crystal	symmetry	method	result
Pd₄AgAu₃	P2/m	DFT-r2SCAN	resistivity times mean free path along worst axis 14.4 ×10⁻¹⁶ Ω m²
Ba₂NiAsN	P4/mmm	DFT-r2SCAN	resistivity times mean free path along worst axis 532 ×10⁻¹⁶ Ω m²; spin polarisation of current -1 %
MgAg₆In	P4/mmm	DFT-r2SCAN	resistivity times mean free path along worst axis 11.2 ×10⁻¹⁶ Ω m²
Sr₂Pt₄ZnIn₃	P-4m2	DFT-r2SCAN	resistivity times mean free path along worst axis 32.2 ×10⁻¹⁶ Ω m²
Y₂RhGeSi	C2/m	DFT-r2SCAN	resistivity times mean free path along worst axis 32.5 ×10⁻¹⁶ Ω m²
ordered Hf₀.₅Zr₀.₅Ag₃	Pmm2	DFT-r2SCAN	resistivity times mean free path along worst axis 20.4 ×10⁻¹⁶ Ω m²
EuMo₂Ge₂N	P4/mmm	DFT-r2SCAN	resistivity times mean free path along worst axis 23.4 ×10⁻¹⁶ Ω m²; spin polarisation of current -22 %
DyAgSb₂	P4/nmm	DFT-r2SCAN	resistivity times mean free path along worst axis 69.8 ×10⁻¹⁶ Ω m²